Simulation summary

At the r²SCAN+rVV10 level, hexagonal Cs3NaCuSiAs3 (space group P-6) shows a net magnetization of 0.0 μ_B/atom.